First-principles data

Formula, Symmetry, Case, Functional, Result
K5HF4, R-3m, -, LAK, calculated electronic band gap 3.55 eV
H2Ca2O3, P-3m1, -, rev-vdW-DF2, calculated smallest valence-to-conduction band gap at the same k-point 3.825 eV
tetragonal scheelite BiVO4, I41/a, -2% uniaxial strain along [001], DFT (r2SCAN), m_h* (harmonic average over directions) 1.115 m_0; strain energy 2.070 meV per atom; uniaxial tensile stress (negative in compression) -2.624 GPa
SrCaNi4F12, C2/m, +1% biaxial strain in the (001) plane, CHGNet 0.3.0 (machine-learned potential), mean atomic volume 13.9 A^3/atom
Cr4Ga, I4/m, -, DFT-PBEsol, E_f 0.14 eV per atom
orthorhombic Ag4InSn2Sb, "Pmm2, No. 25", -, r²SCAN+rVV10, E_f 0.10 eV per atom
Zn2TiSe4, I-42m, -, DFT-PBEsol, mean atomic volume 24.1 A^3/atom
AsS2, C2/m, -, rev-vdW-DF2, calculated electronic band gap 0.77 eV